Calculated properties

Compound & Symmetry & System & Functional & Result \\
\hline
MnFe2Ni3 & P2/m & (001) surface, 12.2 Å film & PBEsol & mean nearest-neighbor separation 2.436 Å; geometric slab thickness excluding atomic radii 10.28 Å; closest atom–atom distance 2.420 Å \\
Ga2Ca(10-10) & P63/mmc & thickness t = 3.9 Å & PBE & mean nearest-neighbor separation 2.708 Å; geometric slab thickness excluding atomic radii 2.159 Å; closest atom–atom distance 2.455 Å \\
AsPS3 & P21/c & sheet, layer number N = 1 & PBE+D3(BJ) & mean nearest-neighbor separation 2.170 Å; out-of-plane distance between the outermost atoms 2.739 Å; cell length a 4.304 Å; cell parameter along the b axis 11.79 Å \\
NiCoGeSi & - & (001) film, roughly 9 angstroms thick, using the ordered phase's crystallographic axes, outermost cobalt atoms replaced by iridium & PBEsol & mean nearest-neighbor separation 2.328 Å; out-of-plane distance between the outermost atoms 9.177 Å; minimum distance d_min from a substitution site to any atom in the rest of the slab 2.380 Å \\
ZrCo2Si2(100) & I4/mmm & thickness t = 3.7 Å & PBEsol & mean nearest-neighbor separation 2.302 Å; geometric slab thickness excluding atomic radii 2.437 Å; closest atom–atom distance 2.204 Å \\
Al4GaAs5(11-20) & R3m & thickness t = 6.1 Å & PBE & mean nearest-neighbor separation 2.467 Å; geometric slab thickness excluding atomic radii 4.552 Å; closest atom–atom distance 2.448 Å \\
IrPt3 & P4/mmm & (110) surface, 4.0 Å film & PBE & mean nearest-neighbor separation 2.646 Å; geometric slab thickness excluding atomic radii 1.934 Å; closest atom–atom distance 2.559 Å \\
Mo(110) & - & thickness t = 20.1 Å & PBE & mean nearest-neighbor separation 2.699 Å; geometric slab thickness excluding atomic radii 17.71 Å; closest atom–atom distance 2.652 Å \\
beta-Sn(100) & - & thickness t = 8.7 Å & LDA & mean nearest-neighbor separation 2.977 Å; geometric slab thickness excluding atomic radii 5.807 Å; closest atom–atom distance 2.962 Å \\
SnO & Pmn21 & sheet, 1 layer & rev-vdW-DF2 & mean nearest-neighbor separation 2.144 Å; out-of-plane distance between the outermost atoms 2.686 Å; cell length a 3.385 Å; cell parameter along the b axis 3.846 Å \\
Ga2CO & P3m1 & (11-20) surface, 6.7 Å film & PBE & mean nearest-neighbor separation 1.934 Å; geometric slab thickness excluding atomic radii 5.394 Å; closest atom–atom distance 1.903 Å \\
alpha-Fe(110) & - & thickness t = 7.9 Å & PBEsol & mean nearest-neighbor separation 2.397 Å; geometric slab thickness excluding atomic radii 5.884 Å; closest atom–atom distance 2.397 Å \\